First-principles data

[HSE06 on r²SCAN geometries] zinc-blende SiC (3C, F-43m) with 3.7% Ga substitution on the C sublattice (1.8×10²¹ dopants/cm³), without spin-orbit coupling, periodic arrangement of neutral dopant atoms, undoped bulk r2SCAN cell dimensions (remark: not checked against measurements; the valence band edge is ill-defined): mean energy of the majority-spin Ga p level in the valence band (above the valence band edge) = -0.080 eV, bottom of the majority-spin Ga p level in the valence band (above the valence band edge) = -0.130 eV, top of the majority-spin Ga p level in the valence band (above the valence band edge) = -0.030 eV, filling of the majority-spin Ga p level in the valence band = 100 %, share on Ga of the majority-spin Ga p level in the valence band = 37 %